Calculated properties

Within r2SCAN+rVV10 on r2SCAN geometries, one impact of a neutral 25 eV Ar atom on CH3-functionalized amorphous SiO2 (4.1 Si-CH3 per nm²) (perpendicular incidence, path 1.54 Å from one O lying 3.2 Å below the top and 1.40 Å from a second O lying 5.8 Å below the top, slab temperature 0 K, at the time of largest force on the projectile) (remark: not checked against measurements; one trajectory, not a mean; a learned potential made the glass) is found to have a potential energy change ΔE_pot from the resting slab and far-off projectile of 14.46 eV.
Ce on Ga's site in alpha-Ga2O3 in R-3c was studied in HSE06 (remark: less sure for a partly filled d or f shell; the host's gap may be too narrow; not checked against measurements), where its donor level (+/0) above Ev equals 3.44 eV and its donor level (+/0) below Ec equals 1.19 eV.
Within HSE06 on r2SCAN geometries, an O atom (bonded to 3 In and 1 Zn; 2.37 Å from the defect) at an O vacancy with one H 3.4 Å away (charge -1; as H on metal; the missing O was bonded to 2 In, 1 Ga and 1 Zn; the metals nearest to the vacant site are In at 1.9 Å, In at 1.9 Å, In at 2.5 Å, Zn at 2.5 Å and Ga at 3.3 Å) in amorphous phase of In-Ga-Zn-O with 3:1:1 cation stoichiometry (remark: such values missed their lab check; a learned potential made the glass; metals trap two of the electrons, and in HSE06 such forms are almost never as stable as charge +1) is found to have a ¹⁷O quadrupolar coupling constant C_Q of 2.49 MHz.
A Ru atom (in O4Ru; bonded to 4 O) of reacted RuO4 (inserted into a surface Si-Si bond) on bare Si(100), with buckled dimers (p(2×2)) (coverage 0.85 per nm²) was studied in HSE06 ΔSCF on r2SCAN+rVV10 geometries (remark: not checked against measurements; other products may be lower; less sure, as electrons probably drifted into a level that the hole pulls down; about the mean of a spin-split line; less sure for a transition metal in a compound), where its XPS chemical shift of Ru 3d5/2 vs. Ru bonded to 4 O in RuO4(g) equals -10.06 eV.
Within r2SCAN, an In atom (bonded to 5 O and 1 H; to 6 O without the defect; 2.04 Å from the defect) at an O vacancy holding one H (charge -1; as H on metal; the missing O was bonded to 3 In and 1 Zn; nearest metals In at 1.8 Å, In at 2.2 Å, Zn at 2.2 Å, In at 2.3 Å and Zn at 3.7 Å) in amorphous In-Ga-Zn oxide (In:Ga:Zn = 2:1:2) (remark: not checked against measurements; a learned potential made the glass; it may ionize in a larger cell; metals trap two of the electrons, and in HSE06 such forms are almost never as stable as charge +1; without the cell's charged background, about 0.2 eV higher per unit of positive charge; with the core hole its sign may differ) is found to have an initial-state In 1s core-level binding energy shift relative to the In average in the defect-free film of -0.04 eV and an initial-state In 1s core-level binding energy shift relative to the same atom in the defect-free structure of 0.27 eV.
The reaction CH3(g) + H* → CH4(g) (abstraction by a radical) at a surface N adatom on AlN(0001) 2×2 (N adatoms, H-covered) (periodic surface cell, 1.00 nm²) was studied in transition-state theory on rev-vdW-DF2//r2SCAN+rVV10 (remark: r2SCAN+rVV10 missed its lab check on barriers; a higher saddle may lie on the way; an electron probably moves on adsorption; the barrier may be largely the molecule's release from another site; the surface has already gained unpaired spins), where its log10 of the rate coefficient in s⁻¹ for crossing the barrier out of the adsorbed state at 1100 °C equals 10.3, its log10 of the rate coefficient in s⁻¹ for crossing the barrier out of the adsorbed state at 1350 °C equals 10.8 and its log10 of the rate coefficient in s⁻¹ for crossing the barrier out of the adsorbed state at 1600 °C equals 11.1.
a vacancy on a Se site near the interface of amorphous Al2O3 on monolayer WSe2 (1.5 Å into the monolayer WSe2 from interface 2, at a site bonded to 3 W, Fermi level at the VBM of monolayer WSe2, against trigonal Se) was studied in HISS (remark: one site in one model; not converged with the cell's size; not checked against measurements), where its formation energy of the -2 charge state equals 6.13 eV.
Within r2SCAN + Kubo-Greenwood on PBEsol geometries, random substitution of ruthenium by platinum in ruthenium metal in P63/mmc, No. 194 (concentration of 3.1 per 100 host sites, no thermal vibrations, isotropic average) is found to have a residual (zero-temperature) resistivity of 3.3 micro-ohm cm and a ρ_res/c (c = defect concentration) of 1.1 μΩ cm per % of sites.
Within r2SCAN+rVV10, polar Pca2₁ Hf0.5Zr0.5O2 with cation-site La and anion-site F fractions of 3.12% and 1.56% respectively (unstressed, a single quasi-random Zr16Hf15LaO63F supercell, uniform P reversal in which polar and spacer layers trade places) is found to have an average displacement of the anions with respect to the cations of 0.564 Å and an effective anion charge averaged over the switching path of -1.94 e.
Within PBEsol on rescaled r2SCAN geometries, a free-standing 0.63 nm diameter [0001] nanowire of Al3Ir in P63/mmc (16 atoms per repeat, as Al12Ir4) (remark: not checked against measurements; partly reconstructed from the ideal cut) is found to have an energy per atom relative to the bulk crystal at 0 K of 1.087 eV/atom and an excess energy per unit nominal surface area at 0 K of 1.81 J/m².
Within r2SCAN on r2SCAN+rVV10 geometries, reacted acetylacetone (enol) (split into C5H7O2 (on In) and H (on O)) on (111) facet of In2O3 in the bixbyite structure, hydroxylated to 3.4 bridging OH per nm² (surface coverage 0.56 nm⁻²) (remark: other products may be lower) is found to have an adsorbate-induced vacuum level shift relative to the adsorbate-free surface of -0.17 eV.
Within r2SCAN+rVV10, (CH3)3SiN(CH3)2 adsorbed on clean ZrN(100) (intact molecule, surface coverage 0.73 nm^-2) is found to have an E_def(surface) of 0.06 eV, a molecular deformation energy on adsorption of 0.30 eV, an adsorbate-slab interaction energy, excluding deformation energies of -1.74 eV and a nonlocal dispersion contribution to the adsorption energy of -0.67 eV.